Calculations on Ba2Gd(CO3)2F3 in Pbcn with r2SCAN meta-GGA yield a calculated minimum vertical gap between the valence and conduction bands of 4.90 eV.
With HSE06 hybrid DFT, we obtain for La2ScRhO6 in P21/c a calculated minimum vertical gap between the valence and conduction bands of 3.70 eV and a calculated E_gap with SO coupling of 3.55 eV.
Calculations on AcHgH2F8 in P-1 with HSE06 hybrid DFT yield a calculated minimum vertical gap between the valence and conduction bands of 2.18 eV and a calculated E_gap with SO coupling of 2.03 eV.
Calculations on In3O3(PO4) in R3m with HSE06 hybrid DFT yield a calculated minimum vertical gap between the valence and conduction bands of 3.85 eV and a calculated E_gap with SO coupling of 3.84 eV.
Calculations on Ag2CuAuO4 in Immm with HSE06 hybrid DFT yield a calculated minimum vertical gap between the valence and conduction bands of 1.55 eV, a calculated E_gap with SO coupling of 1.14 eV and a calculated E_g^dir (with SOC) of 1.45 eV.
With HSE06 hybrid DFT, we obtain for Ca2MgSe3 in Immm a calculated minimum vertical gap between the valence and conduction bands of 3.38 eV, a calculated E_gap with SO coupling of 3.10 eV and a calculated E_g^dir (with SOC) of 3.25 eV.
With HSE06 hybrid DFT, we obtain for K3Tl2RhO6 in C2/m a calculated minimum vertical gap between the valence and conduction bands of 2.03 eV, a calculated E_gap with SO coupling of 1.81 eV and a calculated E_g^dir (with SOC) of 2.04 eV.
Calculations on NiNpMoO6 in P-31c with HSE06 hybrid DFT yield a calculated minimum vertical gap between the valence and conduction bands of 1.18 eV.
With r²SCAN+rVV10, we obtain for Ca4TeSe3 in P2/c a calculated minimum vertical gap between the valence and conduction bands of 2.17 eV and a calculated E_gap with SO coupling of 2.00 eV.
With HSE06 hybrid DFT, we obtain for Pr4O3Br4 in Pmm2 (remark: 4f levels left out) a calculated minimum vertical gap between the valence and conduction bands of 1.77 eV.
With HSE06 hybrid DFT, we obtain for Tl4UO5 in I4/m a calculated minimum vertical gap between the valence and conduction bands of 2.77 eV, a calculated E_gap with SO coupling of 2.32 eV and a calculated E_g^dir (with SOC) of 2.60 eV.
With HSE06 hybrid DFT, we obtain for TlAg2RhCl8 in P2/m a calculated minimum vertical gap between the valence and conduction bands of 1.30 eV, a calculated E_gap with SO coupling of 1.31 eV and a calculated E_g^dir (with SOC) of 1.31 eV.
With HSE06 hybrid DFT, we obtain for C3H2N6O2 in P212121 a calculated minimum vertical gap between the valence and conduction bands of 5.09 eV and a calculated E_gap with SO coupling of 5.07 eV.
With r²SCAN+U, we obtain for MgNiCo3O8 in R-3m a calculated minimum vertical gap between the valence and conduction bands of 1.52 eV.
Calculations on Ba4PdTi2O10 in Cmce with HSE06 hybrid DFT yield a calculated minimum vertical gap between the valence and conduction bands of 3.61 eV and a calculated E_gap with SO coupling of 3.62 eV.
Calculations on Fr2KAl3F12 in R-3m with HSE06 hybrid DFT yield a calculated minimum vertical gap between the valence and conduction bands of 8.99 eV, a calculated E_gap with SO coupling of 8.87 eV and a calculated E_g^dir (with SOC) of 8.87 eV.